cesium rubidium palladium hydride Cs₃RbPd₂H₄ [Amm2] by DFT (PBEsol) → transverse speed of sound in a polycrystal 1.038 km/s, elastic Debye temperature 118.9 K
lanthanum palladium tin germanide La₃PdSn₃Ge₂ [P6̄2m] by DFT (r2SCAN) → theoretical band gap 0.00 eV
intermetallic Mg₂Hf₂Ti [I4/mmm], (1 1 0) facet, 4.2 Å film by DFT (r2SCAN) → mean distance to the nearest neighbour 2.847 Å, distance between the film's outermost nuclei 2.049 Å, shortest distance between two atoms 2.717 Å
Al2O3 [P21/c], (001) surface, 5.0 Å film by HSE12s (remark: doubtful: it includes the strain energy of another functional's geometry) → surface energy 0.97 J/m2 [experiment: Al2O3 (phase not stated): mean surface energy 0.905 J/m² (polycrystal)]